Computed values

Crystal	Space group	Theory	Mean electron effective mass [m_e]
Tl2MnGeTe4	I-42m	r2SCAN+rVV10	0.36
AlTiVO6	P42nm	r2SCAN meta-GGA	3.50
strontium zinc oxysulfide	P212121	r2SCAN meta-GGA	0.31
Ag3PuBr7	Cm	r2SCAN+rVV10	24.00
RaEuHfSnO6	F-43m	r2SCAN meta-GGA	0.34
ZnIn2Te3S	P1	r2SCAN+rVV10	0.21
CsK2IrH6	Fm-3m	r2SCAN meta-GGA	1.10
Na2In2SiS6	Cc	r2SCAN meta-GGA	0.42